DFT results

Ti₁₅Sn₄OsO₄₀ [#2] was studied in r2SCANh (remark: the magnetic order is undecided), where its magnetic moment per atom equals 0.03 μB/atom. Within DFT (r2SCAN), LiMn5N6 [C2/m] is found to have a magnetic moment per atom of 0.00 μB/atom. Co₂RhPt [#123] was studied in DFT (r2SCAN), where its magnetic moment per atom equals 1.36 μB/atom. Within r2SCAN+rVV10, LiRh₄In₅ [#83] is found to have a magnetic moment per atom of 0.00 μB/atom. Within DFT (r2SCAN), Sb₂O₃ [#62] is found to have a magnetic moment per atom of 0.00 μB/atom. Within revTPSS, Ta₃Au [#129] is found to have a magnetic moment per atom of 0.00 μB/atom. MgTaRuIr [#216] was studied in DFT (r2SCAN), where its magnetic moment per atom equals 0.00 μB/atom. Within r2SCAN+rVV10, NiSnF₈ [#44] is found to have a magnetic moment per atom of 0.00 μB/atom.